Formula	Symmetry	System	Functional	Remark	Result
Al<sub>5</sub>As<sub>3</sub>Se<sub>3</sub>	#25	-	PBEsol+D3(BJ)	-	heat of formation -0.52 eV per atom
Hg<sub>2</sub>ZnSSe<sub>2</sub>	#156	-	PET-MAD-S 1.6 (machine-learned potential)	-	elastic stiffness constant C<sub>44</sub> 15.18 GPa; Voigt-Reuss-Hill Poisson ratio ν<sub>VRH</sub> 0.352; polycrystalline longitudinal elastic wave velocity v<sub>l</sub> 3.298 km s⁻¹; transverse sound velocity v<sub>t</sub> of the polycrystalline aggregate 1.575 km s⁻¹; Debye temperature from elastic wave velocities 177.8 K
SrSe4	C2/c	-	HISS	doubtful: this method may have relaxed the cell to another structure than the given one	calculated energy band gap 2.13 eV
Si3C	Pmn21	-0.5% biaxial strain in the (100) plane	HSE	-	mean density of states in a window of roughly ±0.2 eV centred on E<sub>F</sub> 0.040 states/eV per atom
SrSnSSe	P4/mmm	on the lattice of SrPbSSe	HSE	-	calculated energy band gap 0.54 eV
CdSnO3	Cmcm	-	r2SCAN+rVV10	-	effective mass of electrons 0.18 m0
ordered Sc<sub>0.6</sub>In<sub>0.2</sub>Al<sub>0.2</sub>N	#160	-	GGA-PBEsol	-	zero-frequency electronic refractive index (directional average) 3.005
ordered Li<sub>0.5</sub>Na<sub>0.5</sub>Al<sub>0.5</sub>Ga<sub>0.5</sub>S<sub>2</sub>	#82	-	r²SCAN	-	harmonic average of the effective mass of holes over crystal directions 0.741 m0; largest normal-mode wavenumber at the simulation cell's Brillouin-zone center 446.7 cm-1; LiNaAl<sub>2</sub>S<sub>4</sub>–LiNaGa<sub>2</sub>S<sub>4</sub> mixing energy (I-4 endmembers as reference) 2.034 meV/atom